Computed values

With SevenNet-0 (machine-learned potential), we obtain for FeNi2Ag in P4/mmm (remark: doubtful: it relaxed to a cell whose proportions differ from the given one's by over 8%) a bulk modulus of 96 GPa.
With CHGNet 0.3.0 (machine-learned potential), we obtain for zincblende cadmium selenide a bulk modulus of 50 GPa. In the lab, CdSe (P63mc) shows a bulk modulus of 53.2 GPa (ultrasonics).
Calculations on ordered BaS0.25Se0.75 in Cmmm with PBEsol yield a bulk modulus of 42 GPa.
With PBEsol, we obtain for Nb3C4 in Immm a bulk modulus of 279 GPa.